DFT results

We ran harmonic transition-state theory on r2SCAN+rVV10//rev-vdW-DF2 on the reaction Ru(tmm)(CO)3* → Ru(CH2C(CH)CH2)(CO)3* + H* on Ru(0001) precovered with 10.1 O per nm² (1.59 nm² cell, tmm: trimethylenemethane) (remark: the same calculation in rev-vdW-DF2 missed its lab check on clean surfaces' barriers; may be too fast, as any rise to the separated fragments isn't counted) and found that its log10(kf/s⁻¹) at 200 °C is 3.7, its log10(kf/s⁻¹) at 300 °C is 5.3, its log10(kf/s⁻¹) at 400 °C is 6.4 and its common logarithm of the reaction probability per surface collision from the gas phase at 300 °C, layer blocking not included is 0.0. When the loss of one I atom from adsorbed AlI3 to the Mo(111) surface, leaving AlI2* and I* is calculated with harmonic transition-state theory on optB88-vdW//rev-vdW-DF2 (remark: the same calculation in rev-vdW-DF2 missed its lab check on barriers; it probably has a faster way to split), the log10(kf/s⁻¹) at 200 °C is 11.7, the log10(kf/s⁻¹) at 300 °C is 11.8, the log10(kf/s⁻¹) at 400 °C is 11.9, the log10 of the backward rate constant in site⁻¹ s⁻¹ at 300 °C and unit coverages is 6.4 and the log10 of the reactive sticking probability at 300 °C is 0.0.